DFT results

Na<sub>3</sub>GaS<sub>3</sub> (No. 14), (1 0 -2) surface, top layer Na, then Na and 2 S, from the bulk band edges / DFT-HSE06 / ionization energy 5.07 eV
KCdGeAs2 (P-1), (010) surface, ending in Cd over 2 As, from the bulk band edges / DFT-HSE06 / ionization energy 4.04 eV
Cu<sub>2</sub>MgSiSeS<sub>3</sub> (No. 8), (0 0 1) surface, top layer half a layer of Cu, then SeS, from the bulk band edges / DFT-HSE06 / ionization energy 5.57 eV
Zr<sub>6</sub>O<sub>11</sub> (No. 25), (1 0 0) surface, top layer Zr<sub>2</sub>O<sub>4</sub> (out of Zr<sub>3</sub>O<sub>6</sub>), then Zr<sub>3</sub>O<sub>5</sub>, from the bulk band edges / DFT-r2SCAN / ionization energy 2.98 eV